Calculated properties

Formula  Space group  Functional  Result
tetragonal Li2MgIn2  No. 127  DFT (r2SCAN)  α_sol (flat surface) 22 %; plasmonic FOM (−Re ε/Im ε) at 250 nm 1.82; power reflection coefficient at 250 nm 68 %; visible light transmittance of a film 10 nm thick 19 %
Mo5SiB2  I4/mcm  DFT (r2SCAN)  α_sol (flat surface) 33 %; plasmonic FOM (−Re ε/Im ε) at 633 nm 0.54; power reflection coefficient at 633 nm 63 %; visible light transmittance of a film 10 nm thick 28 %; polarization-dependent reflectance difference (633 nm) 0 points; plasma frequency anisotropy ω_p,mid/ω_p,max along the principal axes 0.91
orthorhombic YThTe4I  No. 38  r2SCAN+rVV10  α_sol (flat surface) 62 %; plasmonic FOM (−Re ε/Im ε) at 633 nm 0.00; power reflection coefficient at 633 nm 25 %; polarization-dependent reflectance difference (633 nm) 5 points
CaCu2Zn3  P6/mmm  DFT (r2SCAN)  α_sol (flat surface) 22 %; plasmonic FOM (−Re ε/Im ε) at 555 nm 1.91; power reflection coefficient at 555 nm 77 %; visible light transmittance of a film 10 nm thick 46 %; polarization-dependent reflectance difference (555 nm) 8 points; plasma frequency anisotropy ω_p,mid/ω_p,max along the principal axes 0.74
hexagonal ThAuSi  No. 187  r2SCAN+rVV10  α_sol (flat surface) 52 %; plasmonic FOM (−Re ε/Im ε) at 633 nm 0.00; power reflection coefficient at 633 nm 43 %; visible light transmittance of a film 10 nm thick 27 %; polarization-dependent reflectance difference (633 nm) 5 points
trigonal Zr2Tl2Pb5C  No. 164  DFT (r2SCAN)  α_sol (flat surface) 28 %; plasmonic FOM (−Re ε/Im ε) at 532 nm 0.45; power reflection coefficient at 532 nm 67 %; visible light transmittance of a film 10 nm thick 15 %
hexagonal Sr2Mg3In  No. 194  DFT (r2SCAN)  α_sol (flat surface) 33 %; plasmonic FOM (−Re ε/Im ε) at 300 nm 0.91; power reflection coefficient at 300 nm 55 %; visible light transmittance of a film 10 nm thick 30 %
orthorhombic NaTh2Se4S2  No. 71  r2SCAN+rVV10  α_sol (flat surface) 62 %; plasmonic FOM (−Re ε/Im ε) at 633 nm 0.00; power reflection coefficient at 633 nm 37 %
rhombohedral Nb2Sb2S4F  No. 166  DFT (r2SCAN)  α_sol (flat surface) 48 %; plasmonic FOM (−Re ε/Im ε) at 633 nm 0.00; power reflection coefficient at 633 nm 42 %; visible light transmittance of a film 10 nm thick 46 %
ThCr2Si2-type LuIr2Si2  -  DFT (r2SCAN)  α_sol (flat surface) 47 %; plasmonic FOM (−Re ε/Im ε) at 633 nm 0.00; power reflection coefficient at 633 nm 52 %; visible light transmittance of a film 10 nm thick 31 %; polarization-dependent reflectance difference (633 nm) 12 points; plasma frequency anisotropy ω_p,mid/ω_p,max along the principal axes 0.72
cubic CaPdSn  No. 216  DFT (r2SCAN)  α_sol (flat surface) 37 %; plasmonic FOM (−Re ε/Im ε) at 633 nm 0.71; power reflection coefficient at 633 nm 46 %; visible light transmittance of a film 10 nm thick 57 %
hexagonal CaGaSi  No. 187  DFT (r2SCAN)  α_sol (flat surface) 54 %; plasmonic FOM (−Re ε/Im ε) at 633 nm 0.00; power reflection coefficient at 633 nm 27 %; visible light transmittance of a film 10 nm thick 43 %
tetragonal Mg4In4Sn  No. 139  DFT (r2SCAN)  α_sol (flat surface) 14 %; plasmonic FOM (−Re ε/Im ε) at 633 nm 1.81; power reflection coefficient at 633 nm 87 %; visible light transmittance of a film 10 nm thick 15 %
tetragonal ScMgPt2  No. 123  DFT (r2SCAN)  α_sol (flat surface) 35 %; plasmonic FOM (−Re ε/Im ε) at 633 nm 0.30; power reflection coefficient at 633 nm 64 %; visible light transmittance of a film 10 nm thick 25 %; polarization-dependent reflectance difference (633 nm) 5 points; plasma frequency anisotropy ω_p,mid/ω_p,max along the principal axes 1
cubic Y4NiZn3  No. 229  DFT (r2SCAN)  α_sol (flat surface) 46 %; plasmonic FOM (−Re ε/Im ε) at 633 nm 0.00; power reflection coefficient at 633 nm 48 %; visible light transmittance of a film 10 nm thick 32 %; polarization-dependent reflectance difference (633 nm) 0 points; mean interband contribution to Im ε between 800 and 2500 nm 26.0
orthorhombic LiMgIn2  No. 25  DFT (r2SCAN)  α_sol (flat surface) 20 %; plasmonic FOM (−Re ε/Im ε) at 250 nm 2.62; power reflection coefficient at 250 nm 77 %; visible light transmittance of a film 10 nm thick 24 %; polarization-dependent reflectance difference (250 nm) 3 points; plasma frequency anisotropy ω_p,mid/ω_p,max along the principal axes 0.81
cubic MgPtGe  No. 216  DFT (r2SCAN)  α_sol (flat surface) 25 %; plasmonic FOM (−Re ε/Im ε) at 532 nm 2.16; power reflection coefficient at 532 nm 75 %; visible light transmittance of a film 10 nm thick 58 %; polarization-dependent reflectance difference (532 nm) 0 points; plasma frequency anisotropy ω_p,mid/ω_p,max along the principal axes 1
hexagonal Mg2AuZn3  No. 194  DFT (r2SCAN)  α_sol (flat surface) 25 %; plasmonic FOM (−Re ε/Im ε) at 250 nm 1.44; power reflection coefficient at 250 nm 65 %; visible light transmittance of a film 10 nm thick 18 %
orthorhombic SrMg2Pd  No. 63  DFT (r2SCAN)  α_sol (flat surface) 28 %; plasmonic FOM (−Re ε/Im ε) at 633 nm 1.35; power reflection coefficient at 633 nm 73 %; visible light transmittance of a film 10 nm thick 45 %; polarization-dependent reflectance difference (633 nm) 21 points; mean interband contribution to Im ε between 800 and 2500 nm 34.3
hexagonal YRh6Ge4  No. 187  DFT (r2SCAN)  α_sol (flat surface) 45 %; plasmonic FOM (−Re ε/Im ε) at 633 nm 0.00; power reflection coefficient at 633 nm 55 %; visible light transmittance of a film 10 nm thick 23 %; polarization-dependent reflectance difference (633 nm) 1 points; mean interband contribution to Im ε between 800 and 2500 nm 35.8
tetragonal BaCoRuP2  No. 119  r2SCAN+rVV10  α_sol (flat surface) 54 %; plasmonic FOM (−Re ε/Im ε) at 633 nm 0.00; power reflection coefficient at 633 nm 45 %
hexagonal TaSeS  No. 186  DFT (r2SCAN)  α_sol (flat surface) 69 %; plasmonic FOM (−Re ε/Im ε) at 633 nm 0.00; power reflection coefficient at 633 nm 24 %; visible light transmittance of a film 10 nm thick 71 %
beta-LuAlB4  -  DFT (r2SCAN)  α_sol (flat surface) 46 %; plasmonic FOM (−Re ε/Im ε) at 633 nm 0.01; power reflection coefficient at 633 nm 51 %
cubic BiSb (bismuth antimonide)  No. 225  r2SCAN+rVV10  α_sol (flat surface) 4 %; plasmonic FOM (−Re ε/Im ε) at 532 nm 12.20; power reflection coefficient at 532 nm 97 %; visible light transmittance of a film 10 nm thick 23 %
orthorhombic NaPbBi  No. 65  r2SCAN+rVV10  α_sol (flat surface) 28 %; plasmonic FOM (−Re ε/Im ε) at 250 nm 0.57; plasma frequency anisotropy ω_p,mid/ω_p,max along the principal axes 0.96
tetragonal LuSbTe  No. 129  r2SCAN+rVV10  α_sol (flat surface) 51 %; plasmonic FOM (−Re ε/Im ε) at 633 nm 0.00; power reflection coefficient at 633 nm 41 %; visible light transmittance of a film 10 nm thick 52 %; polarization-dependent reflectance difference (633 nm) 8 points
rhombohedral Ba2TlSn4Bi  No. 166  r2SCAN+rVV10  α_sol (flat surface) 36 %; plasmonic FOM (−Re ε/Im ε) at 633 nm 0.24; power reflection coefficient at 633 nm 61 %; visible light transmittance of a film 10 nm thick 22 %; polarization-dependent reflectance difference (633 nm) 6 points; plasma frequency anisotropy ω_p,mid/ω_p,max along the principal axes 1
orthorhombic BaHg2  No. 74  r2SCAN+rVV10  α_sol (flat surface) 39 %; plasmonic FOM (−Re ε/Im ε) at 555 nm 0.58; power reflection coefficient at 555 nm 56 %; visible light transmittance of a film 10 nm thick 34 %; polarization-dependent reflectance difference (555 nm) 26 points; plasma frequency anisotropy ω_p,mid/ω_p,max along the principal axes 0.95
BiTe2  P4/nmm  r2SCAN+rVV10  α_sol (flat surface) 32 %; plasmonic FOM (−Re ε/Im ε) at 633 nm 0.39; power reflection coefficient at 633 nm 66 %
hexagonal BeTi2N3  No. 186  r2SCAN+rVV10  α_sol (flat surface) 60 %; plasmonic FOM (−Re ε/Im ε) at 633 nm 0.00; power reflection coefficient at 633 nm 34 %
RhAs  Pnma  DFT (r2SCAN)  α_sol (flat surface) 48 %; plasmonic FOM (−Re ε/Im ε) at 800 nm 0.00; power reflection coefficient at 800 nm 47 %; visible light transmittance of a film 10 nm thick 21 %
HfNbP  Pnma  DFT (r2SCAN)  α_sol (flat surface) 44 %; plasmonic FOM (−Re ε/Im ε) at 450 nm 0.01; power reflection coefficient at 450 nm 52 %; polarization-dependent reflectance difference (450 nm) 1 points